DFT results

orthorhombic AgIrSi2 (100) surface (Pmn2_1), 7.1 Å film / rev-vdW-DF2 (remark: doubtful: it includes the strain energy of another functional's geometry) / surface energy 1.05 J/m²
tetragonal ordered Al0.5Ga0.5As (110) surface (P4/mmm), 13.4 Å film / DFT (PBE) / surface energy 0.37 J/m²
tetragonal Ir3V (100) surface (I4/mmm), 5.7 Å film / PET-MAD-S 1.6 (machine-learned potential) / surface energy 3.36 J/m²
TiNbRu2 (Fm-3m), (110) surface, 4.4 Å film / SevenNet-l3i5 (machine-learned potential) / surface energy 1.83 J/m²
rhombohedral CdPbTe2 (11-20) surface (R-3m), 4.4 Å film / MACE-MPA-0 (machine-learned potential) / surface energy 0.07 J/m²
AlAs (aluminum arsenide), (110) surface plane, 10.1 Å film / PBE+D3(BJ) / surface energy 0.96 J/m²
cubic CrSi (chromium monosilicide) (P2_13), (001) surface plane, 11.4 Å film / SevenNet-0 (machine-learned potential) / surface energy 1.79 J/m²
MnTe (P63/mmc), (11-20) surface, 6.1 Å film / DFT (LDA) / surface energy 1.07 J/m²
orthorhombic NiSi (nickel monosilicide) (Pmmn), (001) surface plane, 14.0 Å film / MACE-MPA-0 (machine-learned potential) (remark: doubtful) / surface energy 1.90 J/m²
fluorite-type cobalt disilicide (111) surface (Fm-3m), 12.3 Å film / DFT (r2SCAN) / surface energy 1.67 J/m²
ZnSiN2 (P3m1), (11-20) surface, 7.6 Å film / PBEsol+D3(BJ) (remark: doubtful: it includes the strain energy of another functional's geometry) / surface energy 1.64 J/m²
wurtzite AlSb (P63mc), (11-20) surface, 6.5 Å film / DFT (r2SCAN) (remark: doubtful: it includes the strain energy of another functional's geometry) / surface energy 0.62 J/m²